crystal & system & theory & remark & segregation energy from a substitutional site in bulk Cu (negative if bound) [eV] \\
\hline
vanadium impurity at the CSL Σ5 (210)[001] symmetric tilt boundary in fcc copper & Cu substitutional site, 1.7 Å off the boundary plane, 1 solute/0.86 nm² & r²SCAN & this method missed its lab check & -0.25 \\